DFT results

PBE0 run on Sc4In2O9 [P-3c1] finished: static permittivity = 15.6